Computed values

LDA on r2SCAN+rVV10 geometries predicts that a tetragonal-phase (P4mm) PbTiO3 (001) capacitor with a SrO-ended SrRuO3(001) lower electrode and a Pt(001) upper electrode, shorted (film 17 cation planes thick, TiO2-terminated, cubic perovskite SrRuO3 and fcc Pt both strained to fit the film, abrupt interfaces and a single domain, polarized downward, reached by spontaneous polarization reversal from up) (remark: not checked against measurements; carriers spilled into the film in r2SCAN+rVV10, so barriers and fields reflect a pinned band edge, not the interface) has an electric field across the film thickness (negative when opposing the polarisation) of -2.6 MV/cm.
RPBE on r2SCAN+rVV10 geometries gives a polar Pca2_1 Hf0.5Zr0.5O2(001) slab between the (110) faces of two molybdenum electrodes shorted together (8 cation planes thick, ordered alloy, bcc Mo strained to fit the film, abrupt single-domain model, polarization counted from cubic fluorite, with 1/2 O added and 1/2 H added for each outermost cation at its top interface, polarized away from the top interface) (remark: not checked against measurements) an electric field across the film thickness (negative when opposing the polarisation) of -1.3 MV/cm.
self-consistent HSE06 on r2SCAN+rVV10 geometries gives a short-circuited WN(0001)/GaN(0001)/WN(0001) capacitor with a wurtzite film and W-terminated electrodes (8 cation planes thick, NiAs-type WN strained to fit the film, single domain) (remark: not checked against measurements; an interface reacted; carriers spilled into the film in r2SCAN+rVV10, so barriers and fields reflect a pinned band edge, not the interface; a hybrid is unreliable in the metal) an electric field across the film thickness (negative when opposing the polarisation) of 4.4 MV/cm.
LDA on r2SCAN+rVV10 geometries gives a short-circuited TiN(111)/Hf0.5Zr0.5O2(001)/TiN(111) capacitor with a polar Pca2_1 film and Ti-terminated electrodes (8 cation layers, ordered alloy, rock-salt TiN pseudomorphic to the film, abrupt, single domain, P = 0 for cubic fluorite, electrode metal of the first plane at the top interface substituted by Pt, P pointing at the top interface) (remark: not checked against measurements; an electrode reconstructed) an electric field across the film thickness (negative when opposing the polarisation) of 8.9 MV/cm.
LDA on r2SCAN+rVV10 geometries gives a shorted capacitor of tetragonal (P4mm) PbTiO3 (001) between RuO2-ended SrRuO3(001) electrodes (17 cation planes thick, ending in PbO, cubic perovskite SrRuO3 strained to fit the film, abrupt single-domain model, with La in place of all the outermost cations at its top interface, polarized away from the top interface) (remark: not checked against measurements; sensitive to spin; carriers spilled into the film in r2SCAN+rVV10, so barriers and fields reflect a pinned band edge, not the interface) an electric field across the film thickness (negative when opposing the polarisation) of -1.8 MV/cm.
PBEsol on r2SCAN+rVV10 geometries predicts that a polar tetragonal (P4mm) PbZr0.5Ti0.5O3(001) slab between the (001) faces of two short-circuited rhodium electrodes (16 cation planes thick, ending in (Zr,Ti)O2 below and PbO above, ordered alloy, fcc Rh strained to fit the film, single domain, polarized away from the top interface) (remark: not checked against measurements; the electrode is strained by up to 6.0%; an interface reacted) has an electric field across the film thickness (negative when opposing the polarisation) of -1.4 MV/cm.
self-consistent HSE06 on r2SCAN+rVV10 geometries predicts that a shorted capacitor of wurtzite GaN (0001) between Ir(111) electrodes (8 cation planes thick, fcc Ir strained to fit the film, abrupt single-domain model) (remark: not checked against measurements; a hybrid is unreliable in the metal) has an electric field across the film thickness (negative when opposing the polarisation) of 2.8 MV/cm.
self-consistent HSE06 on r2SCAN+rVV10 geometries gives the VN/Al0.67Sc0.33N/VN stack in short circuit ((0001)-oriented wurtzite film, V-terminated (111) electrodes) (thickness = 8 cation planes, lower-concentration cation in ordered zigzag chains, misfit strain applied to the rock-salt VN electrodes, abrupt interfaces and a single domain assumed) (remark: not checked against measurements; an electrode reconstructed; a hybrid is unreliable in the metal) an electric field across the film thickness (negative when opposing the polarisation) of 4.7 MV/cm.
LDA on r2SCAN+rVV10 geometries gives a polar Pca2_1 Hf0.5Zr0.5O2(001) slab between the (110) faces of two tungsten electrodes shorted together (8 cation layers thick, ordered alloy, bcc W strained to match the film, abrupt interfaces, single domain, polarization referenced to cubic fluorite) (remark: not checked against measurements) an electric field across the film thickness (negative when opposing the polarisation) of 2.5 MV/cm.
TASK on r2SCAN+rVV10 geometries predicts that a shorted capacitor of tetragonal (P4mm) BaTiO3 (001) on SrO-ended SrRuO3(001) and under SrO-ended SrMoO3(001) (17 cation planes thick, ending in TiO2, cubic perovskite SrRuO3 and cubic perovskite SrMoO3 strained to fit the film, abrupt single-domain model, polarized away from the top interface) (remark: not checked against measurements; sensitive to the k-mesh; sensitive to spin; a band edge is near the Fermi level in r2SCAN+rVV10, so carriers may spill into the film) has an electric field across the film thickness (negative when opposing the polarisation) of -0.8 MV/cm.
LDA on r2SCAN+rVV10 geometries predicts that a shorted capacitor of wurtzite ZnO (0001) between V-ended VN(111) electrodes (8 cation planes thick, rock-salt VN strained to fit the film, single domain) (remark: not checked against measurements; an electrode reconstructed; an interface reacted; carriers spilled into the film in r2SCAN+rVV10, so barriers and fields reflect a pinned band edge, not the interface) has an electric field across the film thickness (negative when opposing the polarisation) of 5.3 MV/cm.
RPBE on r2SCAN+rVV10 geometries gives a short-circuited IrO2(100)/Hf0.5Zr0.5O2(001)/IrO2(100) capacitor with a polar Pca2_1 film and O-terminated electrodes (8 cation planes thick, ordered alloy, rutile IrO2 strained to fit the film, abrupt single-domain model, polarization counted from cubic fluorite, with 1 O removed for each outermost cation at its top interface, polarized away from the top interface) (remark: not checked against measurements; an electrode reconstructed) an electric field across the film thickness (negative when opposing the polarisation) of -4.8 MV/cm.